With r2SCAN+rVV10, we obtain for C6H9N5Pd (space group P-1) an average electron effective mass of 6.30 m0.